Simulation summary

Within r²SCAN-D4//rev-vdW-DF2, solid CH8BN (SMILES [BH3-][NH2+]C) (molecular crystal, space group Pnma, Z = 4) (remark: the same calculation in rev-vdW-DF2 missed its lab check on differences between like compounds; melting and decomposition are ignored) is found to have a log10 of the vapor pressure in Pa (25 °C) of -0.3, a log10 of the vapor pressure in Pa (50 °C) of 0.8, a log10 of the vapor pressure in Pa (100 °C) of 2.6, a log10 of the vapor pressure in Pa (150 °C) of 3.9 and a sublimation temperature at a vapor pressure of 1 Torr of 359 K.
Within PBE0-D3(BJ)//ωB97X-D3(BJ), the CFI + Cl⁺ + 2e⁻ channel in the electron ionization of gas-phase CFClI (remark: not checked against measurements) is found to have a thermochemical threshold energy at 0 K of 15.93 eV.
Within r²SCAN on r²SCAN+rVV10 geometries, the reaction Zn-O + H2O → Zn-OH + H-O of one molecule with one Zn-O bond in Zn2SiO4 glass (for one 1.9 Å Zn–O linkage taken as typical, its attacked Zn having 4 bonds to O and its outgoing O having 1 to Si and 2 to Zn, at 113° and 119° to the linkage) (remark: not checked against measurements; a learned potential made the glass; other bonds change too; the search is unsure in glasses with a metal; includes a lasting rearrangement of the glass) is found to have an energy of the molecule beside the bond before it reacts (relative to the free gas and the empty glass) of 0.15 eV.
AlO_ads on tungsten (110) was studied in rev-vdW-DF2 (remark: this method missed its lab check), where its formation energy (against Al(s), H2O(g) and H2(g)) equals -2.07 eV.
the step in which adsorbed CHCCHO and adsorbed O react to give adsorbed CHCCO and adsorbed OH on Cu(111) was studied in r²SCAN+rVV10//rev-vdW-DF2 (remark: the same calculation in rev-vdW-DF2 missed its lab check), where its activation barrier from the separately adsorbed reactants equals 1.19 eV.
the reaction SiClI3(g) + e⁻ → SiI3⁻(g) + Cl(g) was studied in ωB97M-V//ωB97X-D3(BJ) (remark: not checked against measurements), where its thermochemical threshold energy at 0 K equals 1.01 eV.
Within PBEsol ΔSCF on r²SCAN+rVV10 geometries, an N atom (in C6H18N3Sn; bonded to 2 C and Sn; accepting an H bond from O; one of 2 alike) of the adsorbed product of the step O-H* + Sn(NMe2)4 → O-Sn(NMe2)3* + HNMe2 on (101) face of alpha-cristobalite SiO2 carrying 4.9 hydroxyls per square nanometre as single silanols (adsorption density 0.61 nm⁻²) (remark: not checked against measurements; the product may have lower forms) is found to have a core-level N 1s binding-energy shift (relative to N bonded to 2 C and Sn in gaseous Sn(NMe2)4) of 1.31 eV.
adsorbed cyclo[C(C(C)(CH2))CHCHC(CH2)CHCH] on the Ru(0001) surface was studied in rev-vdW-DF2 (remark: this method missed its lab check), where its formation energy (against CH4(g) and H2(g)) equals 7.74 eV.
Within r²SCAN+rVV10, a free-standing (010) film of 8 cation layers cut from polar orthorhombic (Pca21) HfO2 (polar axis c, with 2 × (O replaced by 2 F) on each face per 26 Å² cell) (remark: not checked against measurements) is found to have a mean bond length in cation layer 1 (counted from the surface, mean of both faces) of 2.096 Å, a mean bond length in cation layer 2 (counted from the surface, mean of both faces) of 2.129 Å, a mean bond length in cation layer 3 (counted from the surface, mean of both faces) of 2.127 Å and a mean bond length in cation layer 4 (counted from the surface, mean of both faces) of 2.129 Å.
Within r²SCAN, iron on the gallium sublattice at the Ga-core 90° Shockley partial dislocation in As1 Ga1 [F-43m] (Burgers vector 1/6⟨112⟩, line along ⟨110⟩, glide plane (111), core structure: glide set, with the double-period reconstruction, one defect per 16.0 Å of line) (remark: not checked against measurements; includes the potential of a charged line, which depends on the cell) is found to have a transition level above the bulk valence band (+1/-1, at the core) of 0.56 eV.
Within PBE0-D3(BJ)//ωB97X-D3(BJ), the gas-phase dissociative ionization e⁻ + SeMe(vinyl) → SeMe⁺ + C2H3 + 2 e⁻ (remark: not checked against measurements) is found to have a thermochemical threshold energy at 0 K of 11.92 eV.
The reaction O-H* + Hf(NMe2)4 → O-Hf(NMe2)3* + HNMe2 (Hf(NMe2)4 = tetrakis(dimethylamido)hafnium) at a full inhibitor layer of butanal (bound by butanal + H* → C4H9O*; 3.0 per nm²) on hydroxylated monoclinic ZrO2(-111) with 4.5 bridging OH nm⁻² (surface cell area 1.33 nm², p = 10 Pa) was studied in transition-state theory on optB88-vdW//r²SCAN+rVV10 (remark: not checked against measurements; an unconfirmed saddle; with estimated vibrations), where its log10 of the rate constant of the reaction from the adsorbed state in s⁻¹ (250 °C) equals -2.8.
An O atom (bonded to 1 In, 2 Ga and 1 Zn; 3.81 Å from the defect) at interstitial H (charge +1; as a hydroxyl; nearest metals Ga at 2.5 Å, Ga at 2.5 Å, In at 2.6 Å, Ga at 2.7 Å and In at 3.1 Å) in a-InGaZnO (In:Ga:Zn = 2:2:1) was studied in HSE06 on r²SCAN geometries (remark: such values missed their lab check; a learned potential made the glass), where its quadrupole coupling C_Q of ¹⁷O equals 3.62 MHz.
gaseous Co(OMe)2⁻ (triplet, anion of: dimethoxocobalt) was studied in ωB97X-D3(BJ), where its zero-point energy equals 2.187 eV.
The removal of one surface atom as AlBr(g) on aluminum (111) surface, bare before adsorption, with 7.3 × 10¹⁴ Br atoms/cm² adsorbed (periodic surface cell, 0.83 nm² in area) was studied in r²SCAN+rVV10 (remark: not checked against measurements; a rebuilt layer, which a real surface needn't reach; an upper bound), where its removal energy (at the easiest site found, with any ligands taken from the surface) equals 2.50 eV.
Within PBE0-D3(BJ), the gas-phase reaction MoO2Br2 → MoOBr2 + O (remark: not checked against measurements) is found to have a reaction enthalpy at 298 K of 568.6 kJ/mol and a reaction entropy at 298 K and 1 bar of 159 J/(mol K).